First-principles data

Task: estimate the PBEsol (partly with r2SCAN force constants) + T-matrix and Boltzmann transport result for As on Ga's site in ZnInGaO4 in R3m (ordered model, neutral, 1e20 defects/cm³) (remark: the same calculation in r2SCAN missed its lab check; the real, disordered material conducts heat much less well).
Answer: mean phonon-defect scattering rate from the mass change alone (1.5 THz) 0.0034 ns⁻¹